Na2MgH4S2O8 in P-1, P substituting for O (site 4 of 4), 1 in 16 by LDA → net spin magnetic moment per cell 1 μB, largest local magnetic moment (spin contribution) 0.606 μB
1T-zirconium ditelluride, rhodium-on-zirconium substitution, 1/9 substitution by rev-vdW-DF2 → average DOS within approximately ±0.4 eV of the Fermi level 0.344 states/eV per atom
Ru3Ir2Ni in P3m1, (11-20) surface, 4.0 Å film by HSE → average DOS within approximately ±0.2 eV of the Fermi level 0.992 states/eV per atom
tetragonal gallium(III) sulfide (Ga2S3) in I41md by r²SCAN → G_VRH 21.84 GPa, aggregate Young's modulus Y (VRH) 53.95 GPa, C11 85.85 GPa, C12 13.67 GPa, C13 13.02 GPa, C33 58.97 GPa
CoIn5 in I4/mcm, Cu substituting for Co, 1 in 4 by GGA-PBEsol → average DOS within approximately ±0.4 eV of the Fermi level 0.450 states/eV per atom
trigonal Hf2TaC2N (11-20) in P3m1, thickness t = 8.0 Å by r2SCAN+SOC (remark: doubtful: it includes the strain energy of another functional's geometry) → E_surf 3.34 J/m²
hexagonal MnCuGa (11-20) in P-6m2, thickness t = 8.1 Å by HSEsol (remark: doubtful: it includes the strain energy of another functional's geometry) → E_surf 1.42 J/m²
monoclinic Pt2S2SeTe in P2/m, neutral platinum antisite on the tellurium site, vs. pure elements, 24 atoms/cell by mBEEF (remark: doubtful: it includes the strain energy of another functional's geometry) → formation energy 0.89 eV
tetragonal V5Mo4 (110) in I4/mmm, thickness t = 19.3 Å by r2SCAN+D3(BJ)-ATM → calculated energy gap 0.00 eV
hexagonal V2IrC (11-20) in P63/mmc, thickness t = 7.1 Å by r²SCAN → work function 4.23 eV
orthorhombic Y2Ga6As7N in Amm2 by PET-MAD-S 1.6 (machine-learned potential) (remark: doubtful: the cell and its end members may not have kept one structure) → mixing energy relative to YGa3N4 and YGa3As4 in the Pmm2 structure 101.7 meV per atom
tetragonal cesium strontium chloride (100), thickness t = 7.8 Å by r2SCAN+D3(BJ) (remark: doubtful: it includes the strain energy of another functional's geometry) → E_surf 0.31 J/m²